Computed values

We ran r2SCAN on PbBAsO5 [#144] and found that its mean Bader basin volume (Pb) is 20.6 Å³, its mean Bader basin volume (B) is 1.2 Å³, its mean Bader basin volume (As) is 7.9 Å³ and its mean Bader basin volume (O) is 14.6 Å³.
When In2UBr4F2 [#12] is calculated with r2SCAN+rVV10 shifted to the HSE06 gap, the onset of direct absorption at 1 per μm is 3.80 eV, the theoretical onset above band gap is 0.55 eV, the onset of direct absorption at 10 per μm is 4.81 eV, the direct absorption at 589 nm is 0.00 per μm and the efficiency of an ideal solar cell 0.5 μm thick by direct absorption is 0.4 %.
We ran r2SCAN on K3MoN3 [#63] and found that its shear modulus is 27.4 GPa, its Young's modulus is 70.1 GPa, its Poisson ratio is 0.28, its density is 3.07 g/cm³, its hydrostatic bulk modulus is 52.4 GPa and its universal anisotropy index is 0.40.
When Pd3AuO6 [Cmmm] is calculated with r2SCAN, the colour CIELAB (L*) is 71, the colour CIELAB (a*) is -1, the colour CIELAB (b*) is 1 and the colour CIELAB (C*) is 2.
We ran r2SCAN+rVV10 on tetraphosphorus hexasulfide [#11] and found that its mean Bader charge (P) is 1.01 e and its mean Bader charge (S) is -0.68 e.
When NaCa3SbO6 [#167] is calculated with r2SCAN, the electron density of states mass is 0.44 m_e, the effective density of conduction states at 300 K is 7.3e+18 per cm³, the distance to the next conduction band is 1.30 eV, the hole mass is 3.4 m_e, the hole density of states mass is 5.8 m_e and the effective density of valence states at 300 K is 3.5e+20 per cm³.
We ran r2SCAN on TaRuAs [#216] and found that its electrons per atom (filled shells, Ta 5d) is 3.8, its band centre from the valence band top (filled shells, Ta 5d) is -2.35 eV, its electrons per atom (filled shells, Ru 4d) is 7.4, its band centre from the valence band top (filled shells, Ru 4d) is -2.64 eV, its electrons per atom (filled shells, As 4s) is 1.5 and its band centre from the valence band top (filled shells, As 4s) is -11.82 eV.
We ran r2SCAN on Y2In [#63] and found that its nearest neighbours (Y–In) is 3.17 Å.
When Mn13Ga9 [C2/m] is calculated with r2SCAN, the net moment is 0.00 μB per atom.
We ran r2SCAN+U on Ca2NiPaO6 [C2/m] and found that its sizes of spin moments (with spin-orbit coupling, Ni) is 1.03 μB.
When HfPt5As [#123] is calculated with r2SCAN, the field gradient Vzz (Hf) is -2.31 ×10²¹ V/m², the field gradient's asymmetry (Hf) is 0.00, the quadrupole coupling size (Hf) is 188 MHz, the highest NQR line (Hf) is 40.3 MHz, the field gradient Vzz (As) is 3.87 ×10²¹ V/m² and the field gradient's asymmetry (As) is 0.00.
When Cu2GeTeS2 [#44] is calculated with r2SCAN shifted to the HSE06 gap, the theoretical onset above band gap is 0.32 eV, the onset of direct absorption at 10 per μm is 2.00 eV, the direct absorption at 589 nm is 15 per μm and the efficiency of an ideal solar cell 0.5 μm thick by direct absorption is 22.7 %.